We ran r²SCAN+rVV10 on one ruthenium adatom on free-standing graphene bearing a Stone-Wales defect (as adsorbed) and found that its QB(Ru) is 0.71 e, its m_Hirshfeld(Ru) is 0.00 Bohr magnetons, its total magnetic moment is 0 Bohr magnetons and its shortest Ru–C interatomic distance is 1.88 Å.
When the etch step *OH + *OH → *O + H2O(g) (H2O forming from OH and a neighbouring OH; once the site has reacted with 2 HCl) on NiO (100) surface, no adsorbates (1.38 nm² supercell) is calculated with transition-state theory on r²SCAN+rVV10 (remark: not checked against measurements; no Hubbard U; the initial surface may have a lower form), the log10 of the barrier-crossing rate constant in s⁻¹ at 25 °C is -14.6, the log10 of the barrier-crossing rate constant in s⁻¹ at 250 °C is -2.7 and the log10 of the barrier-crossing rate constant in s⁻¹ at 600 °C is 3.7.